r2SCAN gives Al2FeRe2Ti (101) (C2/m) an electron work function of 4.53 eV.
r2SCAN gives the (11-21) surface of SrCu2Al3 (P6/mmm) an electron work function of 3.68 eV.
PBEsol gives BNiW (210) (Pnma) (ISPIN = 1) an electron work function of 5.06 eV.
r2SCAN gives B2Co2U (114) (I4/mmm) an electron work function of 3.36 eV.